Simulation summary

| crystal | space group | system | functional | result |
|---|---|---|---|---|
| pre-perovskite PbTiO₃ | I4/m | Ge_Pb defect, sublattice concentration 1/8 | GGA-PBE | lattice constant a 12.73 Å; lattice constant c 3.781 Å; mean distance from the doped site to its 5 nearest neighbours 2.372 Å; change in volume per atom 0.194 % |
| ordered Hf₀.₅Zr₀.₅C | R3̄m | - | GGA-PBE | lattice constant a 3.310 Å; lattice constant c 16.21 Å; density 9.514 g/cm³; mean distance to the nearest neighbour 2.335 Å; shortest distance between two atoms 2.330 Å |
| ordered In₀.₇₅Al₀.₂₅N | P3m1 | Si_Al defect, sublattice concentration 1/4 | GGA-PBE | lattice constant a 3.458 Å; lattice constant c 11.38 Å; mean distance from the doped site to its 4 nearest neighbours 1.876 Å; change in volume per atom 0.186 % |
| CaInSb | R3m | - | GGA-PBEsol | lattice constant a 4.414 Å; lattice constant c 16.25 Å; density 5.025 g/cm³; mean distance to the nearest neighbour 3.021 Å; mean distance from Sb to its 7 nearest neighbours 3.125 Å |